DFT results

ordered W0.75Mo0.25S3 in P4/mmm | PET-MAD-S 1.6 (machine-learned potential) | Voigt–Reuss–Hill shear modulus 33.52 GPa | E_Hill 91.70 GPa | stiffness matrix element C11 240.3 GPa | stiffness matrix element C12 52.88 GPa | stiffness matrix element C13 54.08 GPa | stiffness matrix element C33 239.5 GPa
L12 InAg3 | rev-vdW-DF2 (remark: doubtful) | mean Fermi velocity ⟨v_F⟩ 12.35 10⁵ m/s
GaB3N3P in Pmm2 | MACE-MPA-0+D3(BJ) (machine-learned potential) (remark: without LO-TO splitting) | top zone-centre optical mode 1100 cm-1
CsCl-type ZnAg, +1% biaxial strain in the (001) plane | PBEsol | near-Fermi-level density of states (DOS, window half-width ≈ 0.2 eV) 0.244 states/eV per atom | mean Fermi velocity ⟨v_F⟩ 14.09 10⁵ m/s